Simulation summary

r2SCAN run on interstitial O at the coincidence interface of B20 CoSi(001) with Ru(0001), one solute atom per 0.96 nm², matched at 5:15 surface cells, rotated by 11.6°, Ru strained by 2.5% and -1.4% (remark: this method missed its lab check; an idealized interface, with no sites tried inside the Ru; may not be fully relaxed; the host has moments that may be an artifact; the interface was relaxed in a higher electronic state; the conductor would break within itself first) finished: Rice-Wang change in cleavage work per impurity atom (negative when embrittling), impurity left on the CoSi side of the cleaved interface = -2.26 eV, W_sep(segregated) − W_sep(clean) per unit area, solute on the CoSi fracture surface = -0.38 J/m2
r2SCAN run on H at the coincidence interface of Ir(111) with N-terminated WC-type TaN(0001), one solute atom per 1.02 nm², matched at 16:13 surface cells, rotated by 13.9°, TaN strained by 2.7% and 2.7% (remark: this method missed its lab check; an idealized interface, with no sites tried inside the TaN; the fracture surfaces are metastable) finished: Rice-Wang change in work of separation per solute atom, solute on the Ir fracture surface (negative if embrittling) = -0.62 eV, change in work of separation per area for cleavage that leaves the solute on iridium = -0.10 J/m2
r2SCAN run on C atom at the [1-100]-axis symmetric tilt grain boundary on the (11-24) plane of hcp Ru, one solute atom per 0.65 nm² (remark: only its sign was checked against measurements; the host has moments that may be an artifact) finished: Rice-Wang change in cleavage work per impurity atom (negative when embrittling), impurity at its minimum-energy site on either cleaved surface = -0.39 eV, change in the Griffith work of interfacial separation due to the solute (most stable site on either fracture surface) = -0.10 J/m2
RPBE run on Cu segregant at the Ti-terminated Ir(111)/TiN(111) coincidence interface, one solute atom per 1.02 nm², matched at 16:13 surface cells, rotated by 13.9°, TiN strained by 0.8% and 0.8% (remark: the same calculation in r2SCAN missed its lab check; an idealized interface, with no sites tried inside the TiN; the conductor would break within itself first) finished: Rice-Wang change in work of separation per solute atom, solute on the Ir fracture surface (negative if embrittling) = -0.23 eV
r2SCAN run on O at the Σ5 (001) twist grain boundary in bcc Mo, one solute atom per 0.99 nm² (remark: only its sign was checked against measurements) finished: Rice-Wang change in cleavage work per impurity atom (negative when embrittling), impurity at its minimum-energy site on either cleaved surface = -1.19 eV, change in the Griffith work of interfacial separation due to the solute (most stable site on either fracture surface) = -0.19 J/m2
PBEsol run on interstitial O at the coincidence interface of tetragonal WSi2(110) with Ta-terminated WC-type TaN(0001), one solute atom per 0.71 nm², matched at 4:9 surface cells, rotated by 0.2°, TaN strained by 3.1% and 2.3% (remark: the same calculation in r2SCAN missed its lab check; an idealized interface, with no sites tried inside the TaN; the conductor would break within itself first) finished: Rice-Wang change in cleavage work per impurity atom (negative when embrittling), impurity left on the WSi2 side of the cleaved interface = -0.53 eV
RPBE run on Mn_W substitutional defect at the coincidence-site interface of tetragonal-phase WSi2(110) and Ti-terminated TiN(111), one solute atom per 0.71 nm², matched at 4:9 surface cells, rotated by 0.2°, TiN strained by 1.2% and 0.4% (remark: the same calculation in r2SCAN missed its lab check; an idealized interface, with no sites tried inside the TiN; the conductor would break within itself first) finished: Rice-Wang change in cleavage work per impurity atom (negative when embrittling), impurity left on the WSi2 side of the cleaved interface = -0.42 eV
r2SCAN run on chlorine at the coincidence-lattice interface of copper (111) with the oxygen-terminated (0001) face of α-quartz SiO2, one solute atom per 0.66 nm², matched at 4:1 surface cells, rotated by 0°, SiO2 strained by 2.8% and 2.8% (remark: this method missed its lab check; an idealized interface, with no sites tried inside the SiO2; the conductor would break within itself first; the bare oxygen-rich face may have a lower form) finished: Rice-Wang change in work of separation per solute atom, solute on the Cu fracture surface (negative if embrittling) = -2.78 eV, change in work of separation per area for cleavage that leaves the solute on copper = -0.67 J/m2
PBEsol run on cobalt at the Σ19 (331)[1-10] symmetric tilt grain boundary in face-centered cubic copper, one solute atom per 1.11 nm² (remark: only its sign in r2SCAN was checked against measurements) finished: Rice-Wang change in cleavage work per impurity atom (negative when embrittling), impurity at its minimum-energy site on either cleaved surface = 0.02 eV
r2SCAN run on S occupying a Ni site at the coincidence-site-lattice Σ7 (321)[-111] symmetric tilt boundary in CsCl-type NiAl, one solute atom per 0.92 nm² (remark: not checked against measurements) finished: Rice-Wang change in cleavage work per impurity atom (negative when embrittling), impurity at its minimum-energy site on either cleaved surface = -2.36 eV, change in the Griffith work of interfacial separation due to the solute (most stable site on either fracture surface) = -0.41 J/m2, free-surface segregation energy ΔE_seg^FS in NiAl, relative to the solute on a substitutional bulk site, for the most stable site on either fracture surface (negative = segregation favored) = -4.03 eV
r2SCAN run on chlorine substituted for aluminum at the coincidence-site-lattice (CSL) interface of NiAl(110) and Ru(0001), one solute atom per 0.93 nm², matched at 8:15 surface cells, rotated by 30°, Ru strained by -0.2% and -2.2% (remark: this method missed its lab check; an idealized interface, with no sites tried inside the Ru; the conductor would break within itself first) finished: Rice-Wang change in work of separation per solute atom, solute on the Ru fracture surface (negative if embrittling) = -3.27 eV, change in work of separation per area for cleavage that leaves the solute on ruthenium = -0.56 J/m2
PBEsol run on P occupying an Al site at the coincidence-site-lattice Σ7 (321)[-111] symmetric tilt boundary in CsCl-type RuAl, one solute atom per 1.00 nm² (remark: not checked against measurements) finished: Rice-Wang change in cleavage work per impurity atom (negative when embrittling), impurity at its minimum-energy site on either cleaved surface = -0.12 eV
r2SCAN run on interstitial F at the coincidence interface of RuAl(110) with Si-terminated 3C-SiC(111), one solute atom per 1.64 nm², matched at 13:20 surface cells, rotated by 16.1°, SiC strained by 0.8% and -1.3% (remark: this method missed its lab check; an idealized interface, with no sites tried inside the SiC; the host has moments that may be an artifact; includes a transfer of charge that parted faces wouldn't have) finished: Rice-Wang change in cleavage work per impurity atom (negative when embrittling), impurity left on the SiC side of the cleaved interface = -3.39 eV, W_sep(segregated) − W_sep(clean) per unit area, solute on the SiC fracture surface = -0.33 J/m2
PBEsol run on S at the Mo(110)/TiN(001) coincidence interface, one solute atom per 0.84 nm², matched at 12:10 surface cells, rotated by 26.2°, TiN strained by -1.9% and -4.1% (remark: the same calculation in r2SCAN missed its lab check; an idealized interface, with no sites tried inside the TiN; the fracture surfaces are metastable) finished: Rice-Wang change in cleavage work per impurity atom (negative when embrittling), impurity left on the TiN side of the cleaved interface = 1.90 eV
PBEsol run on Mn at the coincidence interface of Ru(0001) with β-Si3N4(0001), one solute atom per 1.58 nm², matched at 25:3 surface cells, rotated by 30°, Si3N4 strained by 2.6% and 2.6% (remark: the same calculation in r2SCAN missed its lab check; an idealized interface, with no sites tried inside the Si3N4) finished: Rice-Wang change in work of separation per solute atom, solute on the Ru fracture surface (negative if embrittling) = 0.23 eV
RPBE run on interstitial B atom at the (011) twin interface of TiSi2 (C54), one solute atom per 1.13 nm², with a the shortest axis and c the longest (remark: not checked against measurements; the fracture surfaces are metastable) finished: Rice-Wang change in cleavage work per impurity atom (negative when embrittling), impurity at its minimum-energy site on either cleaved surface = -0.88 eV